MgPd3Au2 (P-3m1) / r²SCAN+rVV10 / formation energy -0.38 eV per atom
SrFe2Sb2 (P-3m1), on the lattice of SrMn2Sb2 / PBEsol+DMFT / computed band gap Eg 0.00 eV
Ta2MoN3 (R32, #155), uniaxial strain ∥ [0001]: -1% / PET-MAD-S 1.6 (machine-learned potential) / volume per atom 10.5 Å³/atom
Sn2TiS6 (C2/m, #12), in the Sn2TiSe6 lattice / HSE06 / computed direct band gap 0.652 eV